4H-CSi, Si-H pair (Si_C–Hᵢ), 4H crystal, hexagonal (h) carbon lattice site, Q = 0, electron spin 1/2, roughly Cs defect geometry by r2SCAN on HSE06 geometries (remark: this charge is never the stable one) → N↑ − N↓ summed over all C atoms 0.23 electrons, N↑ − N↓ summed over all H atoms 0.25 electrons, N↑ − N↓ summed over all Si atoms 0.51 electrons